| compound | space group | case | method | surface formation energy [J m-2] |
|---|---|---|---|---|
| orthorhombic HfPtSi<sub>2</sub> | Pmn2<sub>1</sub> | (010) face, film thickness 5.7 Å | PET-OMat-S (machine-learned potential) | 1.43 |